First-principles data

Calculations on the (11-20) surface of Rb2O (R-3m) (10.7 Å film) with r2SCAN (remark: doubtful: it includes the strain energy of another functional's geometry) yield a surface energy γ of 0.30 J/m2.
With AM05, we obtain for the (001) facet of B20 MnSi (slab thickness = 4.5 Å) (remark: doubtful: it includes the strain energy of another functional's geometry) a surface energy γ of 2.64 J/m2.